mBEEF run on trigonal RbKSn2Bi2 (No. 156), Sb dopant on a Bi site (Sb_Bi) (site 2 of 2), 1 in every 8 substituted finished: theoretical gap between filled and empty levels = 0.147 eV